Computed values

## K2TaRuO6 (potassium tantalum ruthenium oxide) (Fm-3m, no. 225), Mo at the Ta position, 1/4 substitution
TM results
remark: not the ground state; doubtful
density of states within about 0.4 eV of the Fermi level: 0.319 states/eV per atom
spin polarisation near the Fermi level: 13.33 %
net spin moment of the cell: 6.994 μB
largest spin moment on one atom: 1.168 μB

## Cu-In compound Cu3In2 (P-3m1, no. 164)
DFT (LDA) results
remark: doubtful: it includes the strain energy of another functional's geometry
energy of formation: 0.0 eV per atom

## Ca2Cl2S (R-3m, no. 166), isolated sheet, 2-layer-thick film
rev-vdW-DF2 results
electron affinity: 3.6 eV

## As2Ga4InSb3 (R3m, no. 160)
DFT-PBEsol results
density of states within about 0.2 eV of the Fermi level: 0.030 states/eV per atom
shear modulus (Hill average): 30.96 GPa
Young's modulus (Hill average): 78.22 GPa
elastic constant C11: 100.7 GPa
elastic constant C12: 34.99 GPa
elastic constant C13: 28.26 GPa